Calculated properties

formula & space group & system & theory & remark & result \\
\hline
C & Fd-3m & interstitial He at the 30° Shockley partial, Burgers vector 1/6⟨112⟩, line along ⟨110⟩, glide plane (111), core structure: glide set, with its core atoms paired along the line, one defect per 10.1 Å of line & r2SCAN & this method missed its lab check in Si & binding energy to the dislocation (positive if they attract, charge 0) 3.46 eV \\
C1 Si1 & F-43m & tin on the silicon sublattice at the Si-core Lomer dislocation, Burgers vector 1/2⟨110⟩, line along ⟨110⟩, glide plane (001), core structure: 5/7 ring, one defect per 12.3 Å of line & dielectric-dependent r2SCAN hybrid on r2SCAN geometries & the same calculation in r2SCAN missed its lab check in Si; the crystal between the cell's cores is strongly sheared & binding energy to the dislocation (positive if they attract, charge 0) 1.45 eV \\
Si & Fd-3m & Ti substituting for Si at an undissociated 60° dislocation, Burgers vector 1/2⟨110⟩, line along ⟨110⟩, glide plane (111), core structure: glide set, with a 5/7 ring and its core atoms paired along the line, one defect per 15.4 Å of line & HSE06 on r2SCAN geometries & the same calculation in r2SCAN missed its lab check & binding energy to the dislocation (positive if they attract, Fermi level 0.23 eV above the valence band) 1.51 eV; binding energy to the dislocation (positive if they attract, Fermi level 0.73 eV above the valence band) 1.51 eV \\
As1 Ga1 & F-43m & Au_Ga at the As-core Lomer edge dislocation, Burgers vector 1/2⟨110⟩, line along ⟨110⟩, glide plane (001), core structure: 5/7 ring, one defect per 16.0 Å of line & HSE06 on r2SCAN geometries & the same calculation in r2SCAN missed its lab check in Si; includes the potential of a charged line, which depends on the cell; the crystal between the cell's cores is strongly sheared & binding energy to the dislocation (positive if they attract, Fermi level 47% of the way up the gap, charge -2 at the core and -1 in the bulk) 1.75 eV; binding energy to the dislocation (positive if they attract, charge -2) 1.81 eV \\
GaSb & F-43m & B on Ga's site at the Sb core of the 90° Shockley partial, Burgers vector 1/6⟨112⟩, line along ⟨110⟩, glide plane (111), core structure: glide set, with the double-period reconstruction, one defect per 17.3 Å of line & HSE06 on r2SCAN geometries & the same calculation in r2SCAN missed its lab check in Si; an electronic state is unsure & binding energy to the dislocation (positive if they attract, charge 0) 0.37 eV \\
Ge & Fd-3m & F interstitial at the perfect screw (0°) dislocation, Burgers vector 1/2⟨110⟩, line along ⟨110⟩, core structure: glide set, reconstructed with a double period, one defect per 16.1 Å of line & r2SCAN & this method missed its lab check in Si; the clean dislocation would itself be charged & binding energy to the dislocation (positive if they attract, Fermi level 48% of the way up the gap, charge +1 at the core and -1 in the bulk) 0.78 eV \\
In1 P1 & F-43m & vacancy on the P sublattice at the In core of the Lomer edge dislocation, Burgers vector 1/2⟨110⟩, line along ⟨110⟩, glide plane (001), core structure: 5/7 ring, one defect per 16.7 Å of line & dielectric-dependent r2SCAN hybrid on r2SCAN geometries & the same calculation in r2SCAN missed its lab check in Si; includes the potential of a charged line, which depends on the cell; the crystal between the cell's cores is strongly sheared & binding energy to the dislocation (positive if they attract, charge +1) 2.05 eV \\